DFT results

## Ba3SiO3 (Cmcm, No. 63)
r2SCAN results
average volume per atom: 21.9 A^3/atom

## Ac2O2(NO3)I (Pc), no spin
r²SCAN+rVV10 results
crystal density: 6.88 g/cc
cohesive energy: 5.42 eV per atom

## FeZrF6 (C2/m, No. 12)
r2SCAN results
crystal density: 3.36 g/cc
energy relative to the most stable decomposition products: 24 meV atom⁻¹
cohesive energy: 5.35 eV per atom

## CoH3AsO6 (P2_1, No. 4)
r²SCAN+rVV10 results
remark: the magnetic order is undecided
max. atomic moment: 0.65 μ_B
saturation magnetization: 0.00 T
energy advantage of parallel spin alignment over the best alternative arrangement: 0.0 meV per magnetic atom